Computed values

Q: What does r²SCAN give for AlFe2Ni [F-43m, no. 216]?
A: The states at the Fermi level per eV per atom of its element (Fe 3d) is 0.31, the states at the Fermi level per eV per atom of its element (Ni 3d) is 0.23 and the states at the Fermi level per eV per atom of its element (Al 3p) is 0.21.